Calculated properties

Within DFT-r2SCAN, a Zn atom (bonded to 4 O; 2.64 Å from the defect) at interstitial H (charge -1; as a hydroxyl; nearest metals Ga at 2.5 Å, Ga at 2.5 Å, Zn at 2.6 Å, Zn at 3.0 Å and In at 3.3 Å) in amorphous InGaZnO4 (remark: such values missed their lab check; a learned potential made the glass; it may ionize in a larger cell; metals trap two of the electrons, and in HSE06 such forms are almost never as stable as charge +1; includes a lasting rearrangement of the glass) is found to have a C_Q (e²qQ/h) of ⁶⁷Zn of 21.4 MHz and an EFG asymmetry parameter η of 0.84.